Q: What does r2SCAN+rVV10 give for the removal of one surface atom as CuCl(g) on initially bare Cu(100), after adsorbing 11.8 Cl per nm² (1.01 nm² cell) (remark: not checked against measurements; a rebuilt layer, which a real surface needn't reach; an upper bound)?
A: The ΔE_rem (minimum over sites found, any ligands supplied by the surface) is 3.02 eV.

Task: estimate the r2SCAN+rVV10 result for the removal of one surface atom as GeI(g) on 2×1-reconstructed Si0.5Ge0.5(100) surface, one H per dimer atom, after 1.6 H per square nanometre are replaced by I (lateral cell area of 1.23 nm²) (remark: not checked against measurements; an upper bound; one random arrangement of the alloy).
Answer: ΔE_rem (minimum over sites found, any ligands supplied by the surface) 5.37 eV

Task: estimate the rev-vdW-DF2//r2SCAN+rVV10 result for the removal of one surface atom as HfF4(g) on hydroxylated monoclinic-phase HfO2(-111) with 2.3 terminal OH/nm² and 2.3 bridging OH/nm², after adsorbing 6.1 HF/nm² (lateral cell area of 1.31 nm²) (remark: not checked against measurements; a rebuilt layer, which a real surface needn't reach; an upper bound).
Answer: ΔE_rem (minimum over sites found, any ligands supplied by the surface) 5.64 eV

Task: estimate the rev-vdW-DF2//r2SCAN+rVV10 result for the removal of one surface atom as Mo(g) on initially bare Mo(100), after adsorbing 15.2 F per nm² (0.79 nm² cell) (remark: not checked against measurements; an upper bound; r2SCAN+rVV10's magnetism here may be an artefact).
Answer: ΔE_rem (minimum over sites found, any ligands supplied by the surface) 8.02 eV

Q: What does RPBE//r2SCAN+rVV10 give for the removal of one surface atom as SiBr3(g) on Si(100) slab with Br surface coverage of 13.5 atoms per square nanometre, built from the bare p(2×2) surface with buckled dimers (lateral cell area of 1.18 nm²) (remark: not checked against measurements; a rebuilt layer, which a real surface needn't reach; an upper bound)?
A: The ΔE_rem (minimum over sites found, any ligands supplied by the surface) is 0.80 eV.

Q: What does HSE06//r2SCAN+rVV10 give for the removal of one surface atom as CF4(g) on 4H-SiC(0001), with one H on each top Si atom, after adsorbing 6.1 HF per nm² (lateral cell area of 0.98 nm²) (remark: not checked against measurements; a rebuilt layer, which a real surface needn't reach; an upper bound; on the hexagonally stacked one of this polytype's two terraces)?
A: The ΔE_rem (minimum over sites found, any ligands supplied by the surface) is 9.31 eV.

Task: estimate the r2SCAN+rVV10 result for the removal of one surface atom as InF3(g) on previously bare (111) facet of bixbyite-phase In2O3 on which O atoms at an areal density of 3.4 nm⁻² have each been replaced with 2 F (lateral cell area of 1.78 nm²) (remark: not checked against measurements; a rebuilt layer, which a real surface needn't reach; an upper bound).
Answer: ΔE_rem (minimum over sites found, any ligands supplied by the surface) 6.34 eV

Task: estimate the HSE06//r2SCAN+rVV10 result for the removal of one surface atom as YCl3(g) on initially bare bixbyite Y2O3(111), after adsorbing 3.1 HCl per nm² (1.94 nm² cell) (remark: not checked against measurements; a rebuilt layer, which a real surface needn't reach; an upper bound).
Answer: ΔE_rem (minimum over sites found, any ligands supplied by the surface) 6.57 eV

Q: What does HSE06//r2SCAN+rVV10 give for the removal of one surface atom as SiF4(g) on β-Si3N4(0001) with 6.0 OH and 6.0 NH per nm², in which F has replaced 6.0 OH per nm² (lateral cell area of 1.50 nm²) (remark: not checked against measurements; an upper bound; the starting surface has a lower form)?
A: The ΔE_rem (minimum over sites found, any ligands supplied by the surface) is 8.25 eV.

Task: estimate the rev-vdW-DF2//r2SCAN+rVV10 result for the removal of one surface atom as AlF3(g) on originally adsorbate-free amorphous Al2O3 following an uptake of 2.7 HF per nm² (lateral cell area of 1.11 nm²) (remark: not checked against measurements; a rebuilt layer, which a real surface needn't reach; an upper bound; one patch of a glass that a learned potential made).
Answer: ΔE_rem (minimum over sites found, any ligands supplied by the surface) 4.84 eV

Q: What does RPBE//r2SCAN+rVV10 give for the removal of one surface atom as GaF3(g) on rearranged form of fluorinated β-Ga2O3(010), with terminal F and bridging F, after replacing 0.7 O per nm² by 2 F each (1.37 nm² cell) (remark: not checked against measurements; an upper bound)?
A: The ΔE_rem (minimum over sites found, any ligands supplied by the surface) is 1.71 eV.

Q: What does r2SCAN+rVV10 give for the removal of one surface atom as AlH3(g) on clean Al(100) surface after uptake of 6.3 H atoms/nm² (lateral cell area of 1.27 nm²) (remark: not checked against measurements; an upper bound)?
A: The ΔE_rem (minimum over sites found, any ligands supplied by the surface) is 2.10 eV.